Compound	System	Method	Remark	Result
GaSb/Hg0.0625Cd0.9375Se on GaSb(110)	-	HSE06+SOC	-	valence band lineup (GaSb measured from Hg$_{0.0625}$Cd$_{0.9375}$Se) 1.381 eV; calculated energy gap of GaSb 0.593 eV; calculated energy gap of Hg$_{0.0625}$Cd$_{0.9375}$Se 1.262 eV
bilayer with Mo$_{0.5}$W$_{0.5}$S$_{2}$ on top of WSi$_{2}$N$_{4}$	-	r2SCAN+rVV10 with HSE06 band edges	-	conduction band lineup (Mo$_{0.5}$W$_{0.5}$S$_{2}$ measured from WSi$_{2}$N$_{4}$) -1.051 eV
amorphous Tm2Zr2O7 on 4H-SiC	-	r2SCAN with hybrid band edges	a learned potential made the glass; 4f levels left out	valence band lineup (4H-SiC measured from Tm$_{2}$Zr$_{2}$O$_{7}$) 2.325 eV
ScNi$_{2}$(111) deposited on lanthanum copper oxyselenide (101)	-	r2SCAN+rVV10	-	minimum atom–atom distance between film and substrate 1.96 Å; interface dipole Δ 0.53 eV
germanium(100) deposited on strontium bismuth tantalate (100)	-	r2SCAN+rVV10	-	minimum atom–atom distance between film and substrate 1.84 Å; interface dipole Δ -0.58 eV
Sn in place of Ge at the interface of NiGe(010) on Ge(001)	1.55×10¹⁴ per cm²	HSE06	an idealized interface; the same calculation in r2SCAN failed its lab check	total energy with the impurity replacing Ge in the interior of Ge minus that with it at the main interface site 0.36 eV; energy at the substitutional site in the third Ge atomic layer relative to the main interface site 0.28 eV; E(Ge site, 1st atomic layer of Ge) − E(main interface site) 0.00 eV; energy for Ge-site substitution in the NiGe interior with respect to the main interfacial site 0.36 eV
I-4 Ni3P(100) on P4/nmm SrTiN2(001)	-	r2SCAN+rVV10 with HSE06 band edges	this method failed a lab check: a barrier's change between two metals on one substrate	barrier height Φ$_{Bn}$ 0.67 eV; barrier height Φ$_{Bp}$ 1.25 eV
film of chromium(110) on V-terminated A15-type trivanadium silicide (111)	-	r2SCAN+rVV10	-	W$_{sep}$ 4.06 J/m2; metal–substrate work of adhesion W$_{a}$ (not exceeding 2σ_metal) 4.06 J/m2; contact angle (CA) 73 deg; interface distance d$_{int}$ 1.91 Å